Computed values

When the trigonal PbSn2SSe2 (10-10) surface (space group P-3m1) (t_film = 7.3 Å) is calculated with HSE06, the ionization potential (IP) is 5.20 eV.
We ran HSE06@PBE on an atomically thin sheet of monoclinic SnGeSeTe (space group P21/m) (4L) and found that its ionization potential (IP) is 4.83 eV.
We ran rev-vdW-DF2 on an atomically thin sheet of orthorhombic lead tin oxide (PbSn2O3) (space group Pmmn) (1 monolayer) and found that its ionization potential (IP) is 4.98 eV.
Measurements on SiO2 (amorphous) find an ionisation energy of 9.4 eV. When a (100)-oriented surface of low cristobalite (SiO2) (t_film = 10.1 Å) is calculated with GGA-PBEsol, the ionization potential (IP) is 7.07 eV.